{"formula": "hexagonal pentatitanium trisilicide", "sg": "P63/mcm", "case": "Ir incorporated on the Ti sublattice (Ir_Ti), the lowest of the inequivalent sites, rich limits set by the pure elements or spontaneous vacancies, ignoring other compounds", "xc": "PBEsol on r²SCAN geometries", "remark": "not checked against measurements", "solution energy (Ti-rich, Ir from bulk Ir) [eV]": -0.02, "solution energy (Si-rich, Ir from bulk Ir) [eV]": -1.36}
{"formula": "an extra Ni atom in hydrogenated amorphous silicon, with 10% H", "case": "charge -1, Fermi level at mid-gap, mean over cells' lowest sites", "xc": "DFT-r2SCAN", "remark": "not checked against measurements; a learned potential made the glass; the glass settled further in some cells", "solution energy (against bulk Ni) [eV]": -0.14, "solution energy (against a free Ni atom) [eV]": -4.73}
{"formula": "tetragonal iridium oxide", "sg": "P42/mnm", "case": "Be interstitial defect (Be_i)", "xc": "PBEsol on r²SCAN geometries", "remark": "not checked against measurements", "solution energy (against bulk Be) [eV]": -1.54}
{"formula": "an extra Ag atom in organosilicate glass (SiCOH) with CH2 as a quarter of its bridges", "case": "charge -1, Fermi level at mid-gap, mean over cells' lowest sites", "xc": "r²SCAN+rVV10 on r²SCAN geometries", "remark": "not checked against measurements; the glass is a bond-switching model", "solution energy (against bulk Ag) [eV]": 3.20, "solution energy (against a free Ag atom) [eV]": 0.03}
{"formula": "hexagonal molybdenum monocarbide", "sg": "P-6m2", "case": "Be interstitial defect (Be_i)", "xc": "RPBE on r²SCAN geometries", "remark": "not checked against measurements", "solution energy (against bulk Be) [eV]": 0.46}
{"formula": "Pd2Si", "sg": "P-62m", "case": "Mn on Pd's site, the lowest of the inequivalent sites", "xc": "optB86b-vdW on r²SCAN geometries", "remark": "not checked against measurements", "solution energy (against bulk Mn and bulk Pd) [eV]": 1.00}
{"formula": "trigonal ditungsten carbide", "sg": "P-31m", "case": "Ga incorporated on the W sublattice (Ga_W), rich limits set by the pure elements or spontaneous vacancies, ignoring other compounds", "xc": "DFT-r2SCAN", "remark": "not checked against measurements", "solution energy (W-rich, Ga from bulk Ga) [eV]": 1.62, "solution energy (C-rich, Ga from bulk Ga) [eV]": 1.57}
{"formula": "hexagonal niobium nitride", "sg": "P-6m2", "case": "bound C–vacancy pair, with the vacancy on the Nb site,, C next to 1 N, host N displaced off the lattice sites, including the vacancy's formation, C taken from diamond, removed Nb referred to the pure element", "xc": "PBEsol on rescaled r²SCAN geometries", "remark": "not checked against measurements", "solution energy (without zero-point energy) [eV]": 6.63}
{"formula": "titanium interstitial in amorphous HfO2", "case": "charge +3, Fermi level at mid-gap, mean over cells' lowest sites", "xc": "DD-PBE0 on r²SCAN geometries", "remark": "not checked against measurements; a learned potential made the glass; the glass settled further in some cells", "solution energy (against a free Ti atom) [eV]": -7.58}
{"formula": "gallium interstitial in amorphous La2O3", "case": "charge +3, Fermi level at mid-gap, mean over cells' lowest sites", "xc": "DD-PBE0 on r²SCAN geometries", "remark": "not checked against measurements; a learned potential made the glass; the glass settled further in some cells; this method may prefer other sites", "solution energy (against a free Ga atom) [eV]": -4.97}
{"formula": "hexagonal tantalum nitride", "sg": "P-62m", "case": "Os interstitial defect (Os_i)", "xc": "RPBE on r²SCAN geometries", "remark": "not checked against measurements; may not be converged with the cell's size", "solution energy (against bulk Os) [eV]": 8.22}
{"formula": "Mo3Al", "sg": "Pm-3n", "case": "Pd on Al's site", "xc": "PBEsol on r²SCAN geometries", "remark": "not checked against measurements", "solution energy (against bulk Pd and bulk Al) [eV]": 1.23}